compound & space group & method & result \\
\hline
SrCoGa3 & P63/mmc, no. 194 & DFT (r2SCAN) & resistivity–mean free path product along the worst axis 103 ×10⁻¹⁶ Ω m²; spin polarization of the current -9 % \\
Nb5VMo4 & P4/mmm & DFT (r2SCAN) & resistivity–mean free path product along the worst axis 15.3 ×10⁻¹⁶ Ω m² \\